DFT results

Tl3BiSe3 (R3m, rhombohedral) by PBE -> formation energy -0.35 eV/atom